Computed values

## HfTaNb2Ni4Si8 in I4mm
HSE03 results
remark: doubtful: it includes the strain energy of another functional's geometry
energy relative to the composition-weighted average of HfNbNi2Si4 and TaNbNi2Si4 in their P4mm forms: 2.208 meV per atom